Computed values

the CH₃OH* → CH₃* + OH* elementary step on molybdenum (321) with 1.8 acac ligands per square nanometre (1.67 nm² cell, acac: acetylacetonate) was studied in harmonic transition-state theory on optB88-vdW//rev-vdW-DF2 (remark: the same calculation in rev-vdW-DF2 missed its lab check on clean surfaces' barriers; the layer has a lower arrangement that the search missed; the program warned about an electronic state), where its log10(k_1/s⁻¹), forward step, T = 200 °C equals 5.9, its log10(k_1/s⁻¹), forward step, T = 300 °C equals 7.3, its log10(k_1/s⁻¹), forward step, T = 400 °C equals 8.2 and its log10 k_b (s⁻¹ per site, unit coverages) at 300 °C equals -12.8. Within harmonic transition-state theory on r2SCAN+rVV10//rev-vdW-DF2, CH₃CH₂OH* → CH₃CHOH* + H* on Ru(0001) already carrying 4.9 × 10¹⁴ C₂H₅/cm² (A = 1.02 nm²) (remark: the same calculation in rev-vdW-DF2 missed its lab check on clean surfaces' barriers; the layer has a lower arrangement that the search missed; the barrier may be too high, as the path starts above the reactants' lowest state; the search may have missed a lower arrangement of the layer) is found to have a log10(k_1/s⁻¹), forward step, T = 200 °C of 1.9, a log10(k_1/s⁻¹), forward step, T = 300 °C of 3.7, a log10(k_1/s⁻¹), forward step, T = 400 °C of 5.1, a log10 k_b (s⁻¹ per site, unit coverages) at 300 °C of 5.1 and a base-10 logarithm of the reaction probability per incident gas molecule at 300 °C, if not blocked by the layer of -6.8. the surface reaction CF₂_ads → CF_ads + F_ads on single-crystal Rh(100) was studied in harmonic transition-state theory on RPBE//rev-vdW-DF2, where its log10(k_1/s⁻¹), forward step, T = 200 °C equals 8.5, its log10(k_1/s⁻¹), forward step, T = 300 °C equals 9.2, its log10(k_1/s⁻¹), forward step, T = 400 °C equals 9.7 and its log10 k_b (s⁻¹ per site, unit coverages) at 300 °C equals 2.1. Within harmonic transition-state theory on RPBE//rev-vdW-DF2, the step NH₃* → NH₂* + H* on hfac-precovered Ir(211) (1.6 hfac/nm²) (1.82 nm² cell, hfac: hexafluoroacetylacetonate) is found to have a log10(k_1/s⁻¹), forward step, T = 200 °C of 1.8, a log10(k_1/s⁻¹), forward step, T = 300 °C of 3.8, a log10(k_1/s⁻¹), forward step, T = 400 °C of 5.1 and a log10 k_b (s⁻¹ per site, unit coverages) at 300 °C of 0.8.